First-principles data

At the PBE+D3(BJ) level, vanadium pentoxide in P-1 shows an electron effective mass m* of 2.94 m₀.